{"formula": "Ti2PtAl intermetallic", "sg": "Immm", "xc": "r²SCAN", "450 nm reflectance [%]": 51, "550 nm reflectance [%]": 52, "633 nm reflectance [%]": 50, "650 nm reflectance [%]": 50}
{"formula": "Hf6RhAs2 (hafnium rhodium arsenide)", "sg": "P-62m", "xc": "r²SCAN", "450 nm reflectance [%]": 51, "550 nm reflectance [%]": 52, "633 nm reflectance [%]": 59, "650 nm reflectance [%]": 60}
{"formula": "SbAs3", "sg": "R-3m", "xc": "r2SCAN+rVV10", "450 nm reflectance [%]": 52, "550 nm reflectance [%]": 52, "633 nm reflectance [%]": 53, "650 nm reflectance [%]": 54}
{"formula": "YAg2Si2 (yttrium silver silicide)", "sg": "I4/mmm", "xc": "r²SCAN", "450 nm reflectance [%]": 45, "550 nm reflectance [%]": 46, "633 nm reflectance [%]": 49, "650 nm reflectance [%]": 50}
{"formula": "Ni2AuSn4 intermetallic", "sg": "R-3m", "xc": "r²SCAN", "450 nm reflectance [%]": 64, "550 nm reflectance [%]": 61, "633 nm reflectance [%]": 61, "650 nm reflectance [%]": 62}
{"formula": "SrMg5Au3 intermetallic", "sg": "Cmcm", "xc": "r²SCAN", "450 nm reflectance [%]": 67, "550 nm reflectance [%]": 73, "633 nm reflectance [%]": 75, "650 nm reflectance [%]": 75}
{"formula": "Ba2PdGa3Sn4 intermetallic", "sg": "P-4m2", "xc": "r²SCAN", "450 nm reflectance [%]": 56, "550 nm reflectance [%]": 53, "633 nm reflectance [%]": 55, "650 nm reflectance [%]": 56}
{"formula": "Al2SbO6", "sg": "P42/mnm", "xc": "r²SCAN", "450 nm reflectance [%]": 5, "550 nm reflectance [%]": 4, "633 nm reflectance [%]": 8, "650 nm reflectance [%]": 8}
{"formula": "CaCu2In9", "sg": "I41/amd", "xc": "r²SCAN", "450 nm reflectance [%]": 79, "550 nm reflectance [%]": 80, "633 nm reflectance [%]": 80, "650 nm reflectance [%]": 80}
{"formula": "Sn6SbTe3S2", "sg": "C2/m", "xc": "r2SCAN+rVV10", "450 nm reflectance [%]": 68, "550 nm reflectance [%]": 70, "633 nm reflectance [%]": 68, "650 nm reflectance [%]": 67}
{"formula": "La4GaSbN", "sg": "Cmcm", "xc": "r2SCAN+rVV10", "450 nm reflectance [%]": 37, "550 nm reflectance [%]": 40, "633 nm reflectance [%]": 42, "650 nm reflectance [%]": 43}
{"formula": "YCoGe3 (yttrium cobalt germanide)", "sg": "I4mm", "xc": "r²SCAN", "450 nm reflectance [%]": 55, "550 nm reflectance [%]": 58, "633 nm reflectance [%]": 59, "650 nm reflectance [%]": 59}
{"formula": "RhTaO4", "sg": "Cmmm", "xc": "r²SCAN", "450 nm reflectance [%]": 27, "550 nm reflectance [%]": 25, "633 nm reflectance [%]": 24, "650 nm reflectance [%]": 25}
{"formula": "LaAg3In2 intermetallic", "sg": "C2/m", "xc": "r²SCAN", "450 nm reflectance [%]": 58, "550 nm reflectance [%]": 62, "633 nm reflectance [%]": 64, "650 nm reflectance [%]": 64}
{"formula": "ordered YPd2In0.5Al0.5", "sg": "P-3m1", "xc": "r²SCAN", "450 nm reflectance [%]": 37, "550 nm reflectance [%]": 44, "633 nm reflectance [%]": 66, "650 nm reflectance [%]": 68}
{"formula": "HfNi4Al3 intermetallic", "sg": "R-3m", "xc": "r²SCAN", "450 nm reflectance [%]": 44, "550 nm reflectance [%]": 47, "633 nm reflectance [%]": 49, "650 nm reflectance [%]": 50}
{"formula": "LaIn2Pb intermetallic", "sg": "P4/mmm", "xc": "r²SCAN", "450 nm reflectance [%]": 61, "550 nm reflectance [%]": 71, "633 nm reflectance [%]": 74, "650 nm reflectance [%]": 73}
{"formula": "Sc6RuIn2", "sg": "P-62m", "xc": "r²SCAN", "450 nm reflectance [%]": 42, "550 nm reflectance [%]": 41, "633 nm reflectance [%]": 46, "650 nm reflectance [%]": 48}
{"formula": "SrPdGa6 intermetallic", "sg": "P4/mmm", "xc": "r²SCAN", "450 nm reflectance [%]": 58, "550 nm reflectance [%]": 58, "633 nm reflectance [%]": 57, "650 nm reflectance [%]": 57}
{"formula": "Pt9GaAl2 intermetallic", "sg": "P4/mmm", "xc": "r²SCAN", "450 nm reflectance [%]": 68, "550 nm reflectance [%]": 63, "633 nm reflectance [%]": 61, "650 nm reflectance [%]": 60}
{"formula": "TmAlGe (thulium aluminum germanide)", "sg": "Cmcm", "xc": "r²SCAN", "450 nm reflectance [%]": 54, "550 nm reflectance [%]": 52, "633 nm reflectance [%]": 56, "650 nm reflectance [%]": 56}
{"formula": "PtCu2Au2", "sg": "Cmmm", "xc": "r²SCAN", "450 nm reflectance [%]": 54, "550 nm reflectance [%]": 60, "633 nm reflectance [%]": 62, "650 nm reflectance [%]": 62}
{"formula": "Sc6Ru5Zn intermetallic", "sg": "Immm", "xc": "r²SCAN", "450 nm reflectance [%]": 40, "550 nm reflectance [%]": 45, "633 nm reflectance [%]": 48, "650 nm reflectance [%]": 48}
{"formula": "Ag2InTeSe4", "sg": "I-4m2", "xc": "r²SCAN", "450 nm reflectance [%]": 47, "550 nm reflectance [%]": 50, "633 nm reflectance [%]": 52, "650 nm reflectance [%]": 53}